B3LYP-D4/C-PCM with no outer waters gives the aqueous [Cd(OH)4]²⁻ ion (tetrahedral, singlet) (remark: a structure keeps a stray imaginary mode) a shortest bond length from Cd to hydroxide of 2.213 Å and a longest bond length from Cd to hydroxide of 2.221 Å.